| compound | symmetry | system | theory | remark | result |
|---|---|---|---|---|---|
| platinum selenide (PtSe2) | - | two-dimensional structure, in-plane strain: +1.5%, biaxial | PBE+SOC | - | elastic strain energy 4.810 meV per atom; average in-plane stress (tensile positive) 1.264 N/m |
| portlandite (CaH2O2) | - | under biaxial strain of +0.75% in the (0001) plane | PET-OMat-S+D3(BJ) (machine-learned potential) | - | elastic strain energy 0.467 meV per atom; average in-plane stress (σxx + σyy)/2 (tensile > 0) 0.951 GPa |
| Ti2AlN MAX phase | - | under biaxial strain of -2% in the (0001) plane | PET-MAD-S 1.6 (machine-learned potential) | - | elastic strain energy 8.681 meV per atom; average in-plane stress (σxx + σyy)/2 (tensile > 0) -5.409 GPa |
| orthorhombic IrCo3 intermetallic | Cmmm | under biaxial strain of -1.5% in the (001) plane | SevenNet-l3i5 (machine-learned potential) | - | elastic strain energy 8.177 meV per atom; average in-plane stress (σxx + σyy)/2 (tensile > 0) -7.562 GPa |
| monoclinic CsReN2F2 | C2/c | uniaxially strained by +1% along [100] | PET-OMat-S+D3(BJ) (machine-learned potential) | - | elastic strain energy 0.164 meV per atom; applied uniaxial stress (σ > 0 for tension) 0.291 GPa |
| trigonal platinum sulfide (PtS2) | P-3m1 | uniaxially strained by -1.5% along [11-20] | MACE-MPA-0+D3(BJ) (machine-learned potential) | doubtful: it relaxed to a cell whose proportions differ from the given one's by over 8% | elastic strain energy 1.640 meV per atom; applied uniaxial stress (σ > 0 for tension) -1.888 GPa |
| orthorhombic ordered Ga0.5Al0.5Sb0.25As0.75 | Fmm2 | strained +3.6% in shear between [001] and [010] | PET-OMat-S (machine-learned potential) | - | elastic strain energy 4.767 meV per atom; shearing stress (τ) 1.671 GPa |
| MgZnSe2 | P3m1 | +1.5% uniaxial strain along [0001] | PBE | - | elastic strain energy 0.990 meV per atom; applied uniaxial stress (σ > 0 for tension) 1.012 GPa |
| trigonal ordered In0.5Ga0.5Se0.5Te0.5 | P3m1 | strained +2.25% in shear between [0001] and [11-20] | PBE+D3(BJ) | - | elastic strain energy 0.463 meV per atom; shearing stress (τ) 0.220 GPa |
| trigonal ordered Mg0.5Zn0.5S0.5Se0.5 | P3m1 | under biaxial strain of -1.5% in the (0001) plane | PET-OMAD-S (machine-learned potential) | - | elastic strain energy 3.382 meV per atom; average in-plane stress (σxx + σyy)/2 (tensile > 0) -1.639 GPa |
| tetragonal ordered Ba0.5Sr0.5HfO3 | P4/mmm | uniaxial strain ∥ [010]: +2%, transverse dimensions constant | PBE | - | elastic strain energy 4.787 meV per atom; applied uniaxial stress (σ > 0 for tension) 5.511 GPa |
| MgSiO3 ilmenite | - | under biaxial strain of -1.5% in the (0001) plane | rigid-ion Morse (force field) | - | elastic strain energy 6.510 meV per atom; average in-plane stress (σxx + σyy)/2 (tensile > 0) -7.747 GPa |
| orthorhombic ordered Ge0.25Si0.75 | Fmm2 | under biaxial strain of -1% in the (100) plane | Tersoff (force field) | - | elastic strain energy 2.315 meV per atom; average in-plane stress (σxx + σyy)/2 (tensile > 0) -1.718 GPa |
| cubic SrTiO3 | Pm-3m | under biaxial strain of -1% in the (110) plane | rigid-ion Morse (force field) | - | elastic strain energy 2.734 meV per atom; average in-plane stress (σxx + σyy)/2 (tensile > 0) -3.682 GPa |
| Hf2ZrS6 | C2/m | -1% biaxial strain in the (001) plane | PET-OMAD-S+D3(BJ) (machine-learned potential) | - | elastic strain energy 2.108 meV per atom; average in-plane stress (σxx + σyy)/2 (tensile > 0) -1.675 GPa |
| tetragonal MnCo7 intermetallic | P4/mmm | under biaxial strain of +1.2% in the (001) plane | MEAM (force field) | - | elastic strain energy 2.377 meV per atom; average in-plane stress (σxx + σyy)/2 (tensile > 0) 2.808 GPa |